{"formula": "octafluorocyclobutane adsorbed on β-Si3N4(0001) with 6.0 F and 6.0 NH per nm²", "case": "coverage 0.67 per nm², intact", "xc": "r2SCAN+rVV10", "Bader charge on the adsorbate (net, positive for electron loss) [e]": -0.01, "VL shift upon adsorption [eV]": -0.12}
{"formula": "(111)-oriented TiN with O on every N site of the next growth layer and H attached to one of every three such O atoms", "case": "intact adsorbed HNMe2, coverage 1.08 per nm²", "xc": "r2SCAN on r2SCAN+rVV10 geometries", "remark": "an idealized termination; at best metastable, as a reacted form is lower", "work function Φ of the adsorbate/substrate system [eV]": 2.33}